Formula	Space group	Method	Result
ScHf<sub>2</sub>Te<sub>4</sub>	C2/m, No. 12	r2SCAN+rVV10	mean Bader charge on scandium atoms 1.55 e; mean Bader charge on hafnium atoms 1.51 e; mean Bader charge on tellurium atoms -1.14 e
Ag<sub>4</sub>AuGa<sub>3</sub>	I4/mmm, No. 139	r²SCAN	mean Bader charge on silver atoms -0.04 e; mean Bader charge on gold atoms -0.56 e; mean Bader charge on gallium atoms 0.23 e
C<sub>8</sub>H<sub>12</sub>Br<sub>2</sub>N<sub>5</sub>ORe	P-1, No. 2	r2SCAN+rVV10	mean Bader charge on rhenium atoms 1.87 e; mean Bader charge on carbon atoms 0.51 e; mean Bader charge on oxygen atoms -0.49 e; mean Bader charge on nitrogen atoms -1.13 e; mean Bader charge on hydrogen atoms 0.12 e; mean Bader charge on bromine atoms -0.60 e
V<sub>3</sub>Cu<sub>2</sub>N	P4<sub>1</sub>32, No. 213	r²SCAN	mean Bader charge on vanadium atoms 1.04 e; mean Bader charge on copper atoms -0.68 e; mean Bader charge on nitrogen atoms -1.74 e
MoTe<sub>2</sub>	Cmce, No. 64	r2SCAN+rVV10	mean Bader charge on molybdenum atoms 0.68 e; mean Bader charge on tellurium atoms -0.34 e
Sr<sub>10</sub>As<sub>4</sub>O<sub>3</sub>	I4/mmm, No. 139	r2SCAN+rVV10	mean Bader charge on strontium atoms 1.33 e; mean Bader charge on arsenic atoms -2.17 e; mean Bader charge on oxygen atoms -1.55 e
Ti<sub>2</sub>BiSe	P2<sub>1</sub>/c, No. 14	r²SCAN	mean Bader charge on titanium atoms 1.23 e; mean Bader charge on bismuth atoms -1.08 e; mean Bader charge on selenium atoms -1.38 e
Gd4Sb3	I-43d	r2SCAN+rVV10	mean Bader charge on gadolinium atoms 1.33 e; mean Bader charge on antimony atoms -1.77 e
CaMg<sub>9</sub>Al<sub>3</sub>	C2/m, No. 12	r²SCAN	mean Bader charge on calcium atoms 1.31 e; mean Bader charge on magnesium atoms 1.03 e; mean Bader charge on aluminum atoms -3.35 e
Mg5Ag6Al	Immm	r²SCAN	mean Bader charge on magnesium atoms 1.56 e; mean Bader charge on silver atoms -1.46 e; mean Bader charge on aluminum atoms 0.95 e
SrCo<sub>3</sub>As<sub>2</sub>	P-1, No. 2	r²SCAN	mean Bader charge on strontium atoms 1.39 e; mean Bader charge on cobalt atoms 0.15 e; mean Bader charge on arsenic atoms -0.93 e
Zr2RhIrBi2	Pm	r²SCAN	mean Bader charge on zirconium atoms 1.65 e; mean Bader charge on rhodium atoms -1.32 e; mean Bader charge on iridium atoms -1.67 e; mean Bader charge on bismuth atoms -0.15 e
Ba2Ru3B5	C2	r²SCAN	mean Bader charge on barium atoms 1.20 e; mean Bader charge on ruthenium atoms -0.22 e; mean Bader charge on boron atoms -0.35 e
HfMoMn	Imma	r²SCAN	mean Bader charge on hafnium atoms 1.31 e; mean Bader charge on molybdenum atoms -0.87 e; mean Bader charge on manganese atoms -0.44 e
CuIrF<sub>6</sub>	C2/c, No. 15	r2SCAN+U	mean Bader charge on copper atoms 1.48 e; mean Bader charge on iridium atoms 2.21 e; mean Bader charge on fluorine atoms -0.62 e
RhPtBi<sub>2</sub>	Pm, No. 6	r²SCAN	mean Bader charge on rhodium atoms -0.40 e; mean Bader charge on platinum atoms -0.77 e; mean Bader charge on bismuth atoms 0.59 e